Computed values

At the r²SCAN+rVV10 level, Au$_2$PbCl$_8$ (I422) shows a distance to the next valence band of 0.15 eV.

According to r²SCAN+rVV10, C12H15ClN2OS (P-1) has a distance to the next valence band of 0.10 eV.

According to r²SCAN+rVV10, CdKP (P4/nmm) has a distance to the next valence band of 0.00 eV.

According to r2SCAN, cubic PbZrO3 (Pm-3m) has a distance to the next valence band of 0.00 eV.